Simulation summary

Ta$_8$Pt [Fmmm, #69], titanium substitutional on tantalum (next to 8 Ta), substitution level 1/32
functional: HSE12s
density of states within about 0.4 eV of the Fermi energy: 0.744 states/eV per atom